DFT results

fluorinated wurtzite ZnO(10-10) with 11.9 F/nm², etch step *ZnF2 + HF(g) → *ZnF2-F + H (on 1 O) (HF splitting its H-F bond), 1.34 nm² cell
functional: HSE06-D3(BJ)//r2SCAN+rVV10
remark: not checked against measurements; an adsorbed atom ends beneath the surface; other bonds change too; the surface is metastable, as it has a lower form
reaction energy ΔE for the same dissociation step (most stable product found relative to the isolated reactants, possibly bonded differently than in the equation): -0.90 eV